Calculated properties

* Mg4Pd5Bi4 (R3m), neutral magnesium self-interstitial (Mg_i), calculated in a cell of 52 atoms: r2SCAN+SOC density of states within about 0.4 eV of the Fermi level 0.333 states/eV per atom
* Zr3Nb3C2N4 (P4mm), neutral niobium-site vacancy (VNb) (site 2 of 3), calculated in a cell of 48 atoms: DFT (PBEsol) density of states within about 0.4 eV of the Fermi level 0.306 states/eV per atom
* Mg2Mo4NiRh5 (I4/mmm): r2SCAN meta-GGA density of states within about 0.4 eV of the Fermi level 0.636 states/eV per atom, energy of mixing from MgMo2Rh3 and MgMo2Ni3 in the P4/mmm structure 9.740 meV/atom
* Yb2AgAuIn4 (Amm2): DFT (PBEsol) (remark: doubtful: two programs disagree under PBEsol) density of states within about 0.4 eV of the Fermi level 3.425 states/eV per atom